Simulation summary

## orthorhombic Ti3TaW4 (Cmm2, No. 35)
MACE-MPA-0 (machine-learned potential) results
softest optical mode frequency at q = 0 (negative if unstable): 34.75 cm⁻¹

## tetragonal SrIrSi (P4/nmm, No. 129)
DFT-PBEsol results
softest optical mode frequency at q = 0 (negative if unstable): 102.7 cm⁻¹

## rhombohedral Ag6Al (R-3, No. 148)
EAM (force field) results
softest optical mode frequency at q = 0 (negative if unstable): 88.44 cm⁻¹

## CaLaCo4As4 (P4/mmm)
DFT (r2SCAN) results
remark: doubtful
softest optical mode frequency at q = 0 (negative if unstable): 71.38 cm⁻¹

## tetragonal Hf4MnFe3 (P4/mmm, No. 123)
PET-OMat-S (machine-learned potential) results
softest optical mode frequency at q = 0 (negative if unstable): 54.30 cm⁻¹

## HgZn2SSe2 (Imm2)
Stillinger-Weber (force field) results
softest optical mode frequency at q = 0 (negative if unstable): 67.61 cm⁻¹

## orthorhombic Hf3RhCo2 (Cmmm, No. 65)
SevenNet-l3i5 (machine-learned potential) results
softest optical mode frequency at q = 0 (negative if unstable): -47.16 cm⁻¹

## tetragonal TiNb4C4 (I4/m, No. 87)
DFT-PBEsol results
softest optical mode frequency at q = 0 (negative if unstable): 208.9 cm⁻¹

## rhombohedral La2CoMnO6
DFT-PBEsol results
softest optical mode frequency at q = 0 (negative if unstable): 36.97 cm⁻¹

## orthorhombic Fe5Ir (Cmmm, No. 65)
DFT-PBEsol results
softest optical mode frequency at q = 0 (negative if unstable): 144.7 cm⁻¹

## rhombohedral KBiSTe (R3m, No. 160)
DFT-PBEsol results
softest optical mode frequency at q = 0 (negative if unstable): 70.71 cm⁻¹

## tetragonal Hf2TiO6 (P4_2/mnm, No. 136)
DFT-PBEsol results
softest optical mode frequency at q = 0 (negative if unstable): 63.38 cm⁻¹

## tetragonal Fe2CuAl3 (P4/mmm, No. 123)
DFT (r2SCAN) results
remark: doubtful
softest optical mode frequency at q = 0 (negative if unstable): 133.4 cm⁻¹

## tetragonal ScTi2Co3 (P4/mmm, No. 123)
DFT-PBEsol results
softest optical mode frequency at q = 0 (negative if unstable): 98.93 cm⁻¹

## rhombohedral Mg4Cu2Zn (R-3m, No. 166)
PET-OMAD-S (machine-learned potential) results
softest optical mode frequency at q = 0 (negative if unstable): 82.78 cm⁻¹

## CoPdNi2 (P3m1)
DFT (r2SCAN) results
softest optical mode frequency at q = 0 (negative if unstable): 80.21 cm⁻¹